{"formula": "amorphous mixed oxide of indium, gallium and zinc in the atomic proportions 1:1:2", "case": "Zn atom (bonded to 4 O at 1.95 to 2.12 Å), pristine, quenched model 4", "xc": "HSE06 on r2SCAN geometries", "remark": "such values missed their lab check; a learned potential made the glass", "⁶⁷Zn NQCC (C_Q) [MHz]": 19.4}
{"formula": "TaAl3", "sg": "I4/mmm, No. 139", "case": "(213) facet, outer planes as cut: Al/Al/Al/Ta at depths of 0.0/0.4/0.7/1.1 Å, axes: 3.8 × 3.8 × 8.6 Å", "xc": "RPBE//rev-vdW-DF2", "remark": "not checked against measurements", "surface energy σ (at mid-range chemical potentials) [J m-2]": 1.65}
{"formula": "gas-phase decomposition of the Mo(O2CH)3⁻ anion to O2CH⁻ and neutral Mo(O2CH)2", "xc": "ωB97M-V//ωB97X-D3(BJ)", "remark": "not checked against measurements", "dissociation energy D_0 [eV]": 1.91}
{"formula": "HfI4 adsorbed on Mo(110), with half a layer of O in threefold hollows (2×1)", "case": "coverage 0.89 per nm², intact", "xc": "r2SCAN+rVV10", "net QTAIM charge of the adsorbate [e]": 0.38, "adsorbate-induced work-function shift, Δφ [eV]": -0.07}
{"formula": "180° polarization domain wall on (11-20) in wurtzite-structure AgI", "case": "inversion domain boundary of armchair type, +3% equibiaxial strain ⊥ c", "xc": "HSE06 on r2SCAN+rVV10 geometries", "remark": "not checked against measurements", "EDW [mJ/m²]": 63.3, "DW migration barrier (whole wall, one step) [mJ/m²]": 10.8}
{"formula": "4H-SiC", "sg": "P63mc", "case": "Ga on Si's site, 4H polytype, hexagonal (h) Si site, charge -1", "xc": "r²SCAN", "on-site spring constant k_min of gallium in the most compliant direction [eV/Å²]": 18.5, "intermediate principal value of the onsite force-constant tensor Φii of the gallium atom [eV/Å²]": 19.3, "maximum principal value of the onsite force-constant tensor Φii of the gallium atom [eV/Å²]": 19.3}
{"formula": "one S atom on free-standing pristine monolayer 1H-WS2", "xc": "HSE06-D3(BJ) on r2SCAN+rVV10 geometries", "remark": "r2SCAN+rVV10 missed the one such barrier measured; bonds of the sheet break open; the guest pulls one of the sheet's atoms from its place; the atom probably desorbs more easily than it passes; changing places with one of the sheet's atoms may be far easier; changing places with one of the sheet's atoms is probably far easier; partly strain, at r2SCAN+rVV10's lattice constant", "penetration barrier through the sheet from the landing site [eV]": 6.03}
{"formula": "aqueous half-reaction [RuOF4(H2O)] + 2 H⁺ + 2 e⁻ ⇌ [RuF4(H2O)2]", "xc": "r2SCAN-D4/SMD//B3LYP-D4 with 12 explicit outer waters", "remark": "the method's mean absolute error on like measurements is 0.30 V; spin-contaminated", "standard-state reduction potential referenced to SHE [V]": 1.46}